Crystal, Case, Method, Remark, Result
wurtzite CoO(0001) with 5.7 bridging OH per nm² (a model of cobalt's native oxide), "reaction BuPO3H2 → O2P(OH)Bu* + H* (by O-H scission; BuPO3H2 = butylphosphonic acid), 1.40 nm² cell, gas at 10 Pa", transition-state theory on r2SCAN+rVV10, this method missed its lab check on sticking probabilities; an upper limit; no saddle was found, log10 of the reaction probability per surface collision at 250 °C 0.0
α-cristobalite SiO2(101) with 4.9 single silanols per nm², "surface O atom (bonded to Si, and to V of the adsorbate; 0.1 Å above the adsorbate-free surface's top heavy atom) beside the adsorbed product of the step O-H* + VOCl3 → O-VOCl2* + HCl, coverage 0.61 per nm²", HSE06 ΔSCF on r2SCAN+rVV10 geometries, "its lab check passed, but had no case like this; the product may have lower forms", binding energy Eb of the oxygen 1s level with respect to the vacuum level of the surface without adsorbates (calibrated to one measured line) 537.94 eV; ΔBE(O 1s) vs. the substrate peak -0.01 eV
"single Al vacancy on Al₃Sc(211) (L1_2 phase, Al/Sc termination)", "ideal cut, lowest-energy termination", RPBE + transition-state theory with r2SCAN vibrations, the same calculation in r2SCAN missed its lab check on pure metals' adatoms, "log10 of the [011̄]-direction defect diffusion coefficient in cm²/s at 300 °C -9.9; lg(δD) for surface mass transport parallel to [011̄], δD in cm³/s, T = 100 °C, stoichiometric crystal -32.0; lg(δD) for surface mass transport parallel to [011̄], δD in cm³/s, T = 300 °C, stoichiometric crystal -23.8; lg(δD) for surface mass transport parallel to [011̄], δD in cm³/s, T = 400 °C, stoichiometric crystal -21.5"
reaction of Al(CH₃)₃ with HCl to form Al(CH₃)₂Cl and CH₄ in the gas phase, -, ωB97X-D3(BJ), -, molar reaction entropy ΔrS at T = 298 K and p = 1 bar -4.2 J/(mol K); reaction zero-point energy change ΔE_ZPE 12.0 kJ mol⁻¹
the Σ55 (756)[11-2] symmetric tilt grain boundary in fcc Rh, -, r2SCAN, not checked against measurements, ideal work of separation 3.67 J/m^2
perovskite-structured BaTiO₃, "(111) film at 0% biaxial strain, space group Cm", r2SCAN+rVV10, not checked against measurements; functionals give different space groups, ECN of Ti 5.2; largest titanium shift from the ideal position 0.18 angstrom; largest oxygen shift from the ideal position 0.03 angstrom
a-InGaZnO₄ (cooling rate 270 K/ps), "O atom (bonded to 3 In at 2.03 to 2.28 Å), defect-free, quenched sample 8", r2SCAN, such values missed their lab check; a learned potential made the glass, ¹⁷O NMR quadrupolar coupling parameter C_Q -3.44 MHz; ηQ 0.75
gaseous HfI⁺, "singlet, cation of: hafnium monoiodide", ωB97M-V//ωB97X-D3(BJ), spin-contaminated, singlet–triplet electronic energy gap (ET − ES) 0.31 eV